DFT results

Compound & Space group & Case & Theory & Computed optical absorption edge minus bandgap [eV] & n at 589 nm & Refractive-index anisotropy at 589 nm \\
\hline
Si5C5H2 & P3m1, No. 156 & gap: HSE06, wavelength: 589, thickness: 500 & an independent-particle absorption spectrum (r2SCAN, shifted to HSE06's gap) & 2.49 & 2.37 & 0.033 \\
NaLiCa2Mn2V4(PO4)6 & P1, No. 1 & gap: HSE06, wavelength: 589, thickness: 500 & an independent-particle absorption spectrum (r2SCAN+U, shifted to HSE06's gap) & 0.45 & 1.76 & 0.017 \\